- hcp Ho [P63/mmc, #194]: RPBE (remark: 4f moments left out) spin moment at the Ho site 0.00 Bohr magnetons [experimental value: ordered moment = 9.5 μB (hexagonal, for Ho, neutron diffraction)]